Compound; System; Theory; Remark; ²H quadrupole coupling constant C_Q [MHz]; η_Q
amorphous InGaZnO4; "H atom (of a hydroxyl; nearest O at 0.999 and 1.59 Å; its O has In at 2.05 Å (which has 5 O), In at 2.15 Å (6 O)) at an O vacancy holding two H (charge +2; as one H on metal and a hydroxyl; the missing O was bonded to 3 In and 1 Zn; nearest metals Zn at 1.7 Å, In at 2.2 Å, In at 2.3 Å, In at 2.5 Å and Zn at 3.0 Å)"; HSE06 on r²SCAN geometries; "such values missed their lab check, which had only other elements; a learned potential made the glass"; 0.191; 0.13